First-principles data

| crystal | system | functional | remark | result |
|---|---|---|---|---|
| a-SiO2 (4.1 OH/nm²) | reaction OH* + FC6H4NH2 → C6H5FN* + H2O, 1.45 nm² cell, gas at 10 Pa | transition-state theory on HSE06-D3(BJ)//r2SCAN+rVV10 | r2SCAN+rVV10 missed its lab check on sticking probabilities; one patch of a glass that a learned potential made; the slab has a lower form | log10(r_net / s⁻¹) per site at 150 °C, competing reactions neglected -6.8; log10(r_net / s⁻¹) per site at 250 °C, competing reactions neglected -5.7; log10(r_net / s⁻¹) per site at 350 °C, competing reactions neglected -5.1; log10(r_net / s⁻¹) per site at 450 °C, competing reactions neglected -4.5 |
| gaseous IrOCl4 | name: tetrachlorooxoiridium | binary-encounter-Bethe (BEB) theory on Hartree-Fock orbitals with an ωB97M-V threshold | not checked against measurements; its ionization threshold is unsure; Hartree-Fock's electronic state may differ from DFT's | total electron-impact ionization cross section at 100 eV 16.9 Å²; total electron-impact ionization cross section at 200 eV 13.5 Å²; total electron-impact ionization cross section at 500 eV 8.01 Å²; total electron-impact ionization cross section at 1000 eV 4.87 Å² |